First-principles data

ordered Au7Sb0.5As0.5 (Amm2) / r²SCAN / field gradient Vzz (Sb): -1.98 ×10²¹ V/m² / field gradient's asymmetry (Sb): 0.24 / quadrupole coupling size (Sb): 26.0 MHz / highest NQR line (Sb): 7.72 MHz / field gradient Vzz (As): -5.77 ×10²¹ V/m² / field gradient's asymmetry (As): 0.29